DFT results

Within DFT (r2SCAN), a Ga atom (bonded to 4 O; 1.83 Å from the defect) at an O vacancy holding one H (charge +1; as H on metal; the missing O was bonded to 2 Ga and 1 Zn; nearest metals Ga at 1.8 Å, Ga at 2.0 Å, Zn at 2.7 Å, Zn at 2.9 Å and Zn at 3.2 Å) in amorphous InGaZnO4 (cooled at 3 K/ps) (remark: such values missed their lab check; a learned potential made the glass) is found to have a ⁷¹Ga quadrupolar coupling constant C_Q of 26.8 MHz and an asymmetry η_Q of the quadrupole coupling tensor of 0.46.